Crystal, System, Method, Smallest Cu-N spacing around the Cu solute [Å], Smallest Cu-Ta spacing around the Cu solute [Å], net atomic charge of the Cu solute (Bader) [e], Cu solute Voronoi volume [Å³]
copper substituted for tantalum at the (11-21) twin boundary in WC-structured TaN, "energetically preferred site, 0.66 nm² of boundary area per solute atom", r2SCAN meta-GGA, 2.00, 2.65, 0.30, 12.6